First-principles data

With r²SCAN+rVV10, we obtain for orthorhombic diphosphorus trisulfide (P2S3) in Pmn2_1, #31 an average Bader volume of P of 18.9 Å^3 and an average Bader volume of S of 27.5 Å^3.
Calculations on tetragonal NiPt12Cu3 in P4/mmm, #123 with r2SCAN yield an average Bader volume of Ni of 9.8 Å^3, an average Bader volume of Pt of 15.9 Å^3 and an average Bader volume of Cu of 9.9 Å^3.
With r2SCAN, we obtain for BaCa3Rh in P1 an average Bader volume of Ba of 40.1 Å^3, an average Bader volume of Ca of 28.4 Å^3 and an average Bader volume of Rh of 63.5 Å^3.
Calculations on monoclinic boron(III) fluoride (BF3) in P2_1/c, #14 with r²SCAN+rVV10 yield an average Bader volume of B of 1.2 Å^3 and an average Bader volume of F of 16.0 Å^3.
Calculations on tetragonal Sc5ZnAl4 in P4/mmm, #123 with r2SCAN yield an average Bader volume of Sc of 12.6 Å^3, an average Bader volume of Zn of 23.9 Å^3 and an average Bader volume of Al of 25.9 Å^3.
Calculations on Sr2Pd3Sn4 in Fmmm with r2SCAN yield an average Bader volume of Sr of 19.7 Å^3, an average Bader volume of Pd of 22.3 Å^3 and an average Bader volume of Sn of 27.7 Å^3.
With r2SCAN, we obtain for monoclinic Ba8PtIn2 in C2/m, #12 an average Bader volume of Ba of 48.3 Å^3, an average Bader volume of Pt of 45.8 Å^3 and an average Bader volume of In of 68.2 Å^3.
With r2SCAN, we obtain for trigonal BaRhSbO6 in P312, #149 an average Bader volume of Ba of 26.0 Å^3, an average Bader volume of Rh of 10.4 Å^3, an average Bader volume of Sb of 9.3 Å^3 and an average Bader volume of O of 15.5 Å^3.
With r²SCAN+rVV10, we obtain for monoclinic Tl5At3Br2 in C2/m, #12 an average Bader volume of Tl of 33.5 Å^3, an average Bader volume of At of 52.6 Å^3 and an average Bader volume of Br of 38.7 Å^3.
Calculations on orthorhombic MgCr2O6 in Amm2, #38 with r²SCAN+U yield an average Bader volume of Mg of 5.1 Å^3, an average Bader volume of Cr of 7.2 Å^3 and an average Bader volume of O of 17.3 Å^3.
Calculations on orthorhombic ferrous aluminate (FeAl2O4) in Imma, #74 with r²SCAN+U yield an average Bader volume of Fe of 8.5 Å^3, an average Bader volume of Al of 3.5 Å^3 and an average Bader volume of O of 13.0 Å^3.
With r²SCAN+U, we obtain for triclinic iron(II) diphosphate (Fe2P2O7) in P-1, #2 an average Bader volume of Fe of 10.5 Å^3, an average Bader volume of P of 2.7 Å^3 and an average Bader volume of O of 13.9 Å^3.